Calculated properties

chromium ad-atom on a single freestanding sheet of 2H-phase MoTe$_{2}$ / hybrid DFT (HSE06) (remark: the same atoms are lower as another defect; a hybrid suits the metal reservoir poorly; not checked against measurements) / defect formation energy in the neutral charge state, with the Cr chemical potential set by bcc Cr 2.11 eV